Calculated properties

Compound	Space group	Functional	Result
ordered Ga0.25Al1.75O3	No. 148	r2SCAN meta-GGA	rms displacement at 298 K (Ga, c) 0.055 Å; rms displacement at 298 K (Ga, perpendicular to c) 0.052 Å; rms displacement at 298 K (Al, c) 0.055 Å; rms displacement at 298 K (Al, perpendicular to c) 0.054 Å; rms displacement at 298 K (O, c) 0.060 Å; rms displacement at 298 K (O, perpendicular to c) 0.057 Å
Au2Al	No. 62	r2SCAN meta-GGA	rms displacement along one axis at 0 K (Au) 0.036 Å; rms displacement along one axis at 0 K (Al) 0.058 Å